r²SCAN gives hexagonal Ba-Pd-Au compound BaPd$_{2}$Au$_{3}$ in P6/mmm a mass density of 12.50 g cm⁻³, an E$_{hull}$ (compound itself excluded from the hull) of -12 meV atom⁻¹, a cohesion energy of 3.97 eV atom⁻¹ and a total density of states (TDOS) at E$_{F}$ of 0.26 per eV per atom. r2SCAN+rVV10 predicts that SnIn6Pd2Ce in I4/mmm has a mass density of 8.35 g cm⁻³, an E$_{hull}$ (compound itself excluded from the hull) of -4 meV atom⁻¹, a cohesion energy of 3.79 eV atom⁻¹ and a total density of states (TDOS) at E$_{F}$ of 0.42 per eV per atom. r²SCAN gives AgSb2S3Cl in P21/m a mass density of 4.97 g cm⁻³, an E$_{hull}$ (compound itself excluded from the hull) of 30 meV atom⁻¹ and a cohesion energy of 2.99 eV atom⁻¹. r2SCAN+rVV10 gives orthorhombic potassium strontium tantalum oxide (KSr$_{2}$TaO$_{5}$) in Immm a mass density of 5.60 g cm⁻³, an E$_{hull}$ (compound itself excluded from the hull) of 8 meV atom⁻¹ and a cohesion energy of 6.06 eV atom⁻¹. r²SCAN predicts that hexagonal tantalum telluride (Ta$_{3}$Te$_{4}$) in P6$_{3}$/m has a mass density of 9.55 g cm⁻³, an E$_{hull}$ (compound itself excluded from the hull) of 61 meV atom⁻¹, a cohesion energy of 5.05 eV atom⁻¹ and a total density of states (TDOS) at E$_{F}$ of 0.41 per eV per atom. r²SCAN gives Co4SmB4 in P42/n a mass density of 7.77 g cm⁻³, an E$_{hull}$ (compound itself excluded from the hull) of -16 meV atom⁻¹ and a total density of states (TDOS) at E$_{F}$ of 0.40 per eV per atom. r²SCAN predicts that triclinic zirconium carbide (Zr$_{5}$C$_{4}$) in P$\bar{1}$ has a mass density of 6.37 g cm⁻³, an E$_{hull}$ (compound itself excluded from the hull) of -3 meV atom⁻¹, a cohesion energy of 7.50 eV atom⁻¹ and a total density of states (TDOS) at E$_{F}$ of 0.26 per eV per atom. r²SCAN predicts that tetragonal bismuth oxybromide has a mass density of 7.69 g cm⁻³, an E$_{hull}$ (compound itself excluded from the hull) of -69 meV atom⁻¹ and a cohesion energy of 3.37 eV atom⁻¹. In the lab, BiOBr (P4/nmm) shows a density of 8.082 g/cm³ (tetragonal, E0_1 type). GGA-PBEsol predicts that tetragonal Sc-Ru-Au compound Sc$_{5}$Ru$_{4}$Au in P4/mmm has a mass density of 8.36 g cm⁻³, an E$_{hull}$ (compound itself excluded from the hull) of 5 meV atom⁻¹ and a total density of states (TDOS) at E$_{F}$ of 0.51 per eV per atom. r2SCAN+rVV10 predicts that BiZr2NbO8 in P-1 has a mass density of 6.78 g cm⁻³, an E$_{hull}$ (compound itself excluded from the hull) of 25 meV atom⁻¹ and a cohesion energy of 6.73 eV atom⁻¹. r²SCAN gives orthorhombic HfP$_{2}$S$_{6}$ in Fdd2 a mass density of 2.89 g cm⁻³, an E$_{hull}$ (compound itself excluded from the hull) of -34 meV atom⁻¹ and a cohesion energy of 4.22 eV atom⁻¹. r²SCAN gives PtGaO4 in Cmmm a mass density of 8.66 g cm⁻³, an E$_{hull}$ (compound itself excluded from the hull) of 51 meV atom⁻¹, a cohesion energy of 4.45 eV atom⁻¹ and a total density of states (TDOS) at E$_{F}$ of 0.41 per eV per atom. r2SCAN+rVV10 predicts that tetragonal yttrium hafnium nitride (Y$_{4}$HfN$_{5}$) in I4/m has a mass density of 7.28 g cm⁻³, an E$_{hull}$ (compound itself excluded from the hull) of 13 meV atom⁻¹, a cohesion energy of 6.85 eV atom⁻¹ and a total density of states (TDOS) at E$_{F}$ of 0.14 per eV per atom. r²SCAN gives orthorhombic lithium nickel cobalt sulfide (LiNiCoS$_{4}$) in Imma (ISPIN = 1) a mass density of 3.77 g cm⁻³ and a cohesion energy of 3.91 eV atom⁻¹. r²SCAN predicts that TbTi4N6 in Cmcm has a mass density of 6.23 g cm⁻³, an E$_{hull}$ (compound itself excluded from the hull) of -34 meV atom⁻¹ and a total density of states (TDOS) at E$_{F}$ of 0.16 per eV per atom. r²SCAN gives orthorhombic ordered In$_{0.2}$Al$_{0.8}$Sb in Imm2 a mass density of 4.52 g cm⁻³, an E$_{hull}$ (compound itself excluded from the hull) of 4 meV atom⁻¹ and a cohesion energy of 3.21 eV atom⁻¹. r²SCAN gives TaBeB in P63/mmc a mass density of 11.26 g cm⁻³, an E$_{hull}$ (compound itself excluded from the hull) of 18 meV atom⁻¹, a cohesion energy of 6.69 eV atom⁻¹ and a total density of states (TDOS) at E$_{F}$ of 0.08 per eV per atom. r²SCAN gives W3I7 in P21/c a mass density of 5.94 g cm⁻³, an E$_{hull}$ (compound itself excluded from the hull) of 10 meV atom⁻¹ and a cohesion energy of 3.51 eV atom⁻¹. r²SCAN predicts that orthorhombic palladium zinc antimonide (Pd$_{8}$ZnSb$_{2}$) in Immm has a mass density of 10.74 g cm⁻³, an E$_{hull}$ (compound itself excluded from the hull) of 18 meV atom⁻¹, a cohesion energy of 3.99 eV atom⁻¹ and a total density of states (TDOS) at E$_{F}$ of 0.28 per eV per atom. r²SCAN predicts that half-Heusler MgLiSb in F$\bar{4}$3m has a mass density of 3.48 g cm⁻³ and a cohesion energy of 2.65 eV atom⁻¹. r²SCAN gives rhombohedral titanium aluminum carbide (Ti$_{2}$Al$_{4}$C$_{5}$) in R$\bar{3}$m a mass density of 3.64 g cm⁻³, an E$_{hull}$ (compound itself excluded from the hull) of 74 meV atom⁻¹, a cohesion energy of 6.04 eV atom⁻¹ and a total density of states (TDOS) at E$_{F}$ of 0.18 per eV per atom. r²SCAN predicts that cobalt pentlandite (Co$_{9}$S$_{8}$) has a mass density of 5.69 g cm⁻³, a cohesion energy of 4.32 eV atom⁻¹ and a total density of states (TDOS) at E$_{F}$ of 0.298 per eV per atom. In the lab, it shows a density of 5.34 g/cm³ (pentlandite, X-ray cell) and a cohesive energy of 4.23 eV per atom. r²SCAN gives L21 Zn$_{2}$AuAg a mass density of 11.66 g cm⁻³, an E$_{hull}$ (compound itself excluded from the hull) of -5 meV atom⁻¹, a cohesion energy of 2.47 eV atom⁻¹ and a total density of states (TDOS) at E$_{F}$ of 0.23 per eV per atom. r2SCAN+rVV10 predicts that 1T-niobium ditelluride (ISPIN = 1) has a mass density of 7.10 g cm⁻³, a cohesion energy of 4.44 eV atom⁻¹ and a total density of states (TDOS) at E$_{F}$ of 0.659 per eV per atom. When NbTe2 (hexagonal) is measured, the density is 7.6 g/cm³ (298 K).